Calculated properties

compound	case	method	remark	result
amorphous HfO2 with 7.5 HCl nm⁻² adsorbed on the clean surface	reaction HCl(g) → HCl(surface, split or whole), surface unit cell of 1.20 nm²	r²SCAN+rVV10	not checked against measurements; a rebuilt layer, which a real surface needn't reach; one patch of a glass that a learned potential made	mean reaction energy between zero coverage and this coverage -1.37 eV; avg. reaction energy, initial coverage 5.0 nm⁻², final coverage as stated -0.65 eV
Si(110), H-capped at every top Si atom, with Cl in place of 2.4 H per nm²	reaction H(surface) + 1/2 Cl2(g) → Cl(surface) + 1/2 H2(g), surface unit cell of 1.25 nm²	r²SCAN+rVV10	this method missed its lab check on metals	mean reaction energy between zero coverage and this coverage -1.79 eV
bare Cu(110) following fluorine adsorption, 8.4 × 10¹⁴ cm⁻² F added	reaction 1/2 F2(g) → F(surface), surface unit cell of 0.72 nm²	RPBE//r²SCAN+rVV10	r2SCAN+rVV10 missed its lab check	mean reaction energy between zero coverage and this coverage -2.60 eV; avg. reaction energy, initial coverage 5.6 nm⁻², final coverage as stated -2.15 eV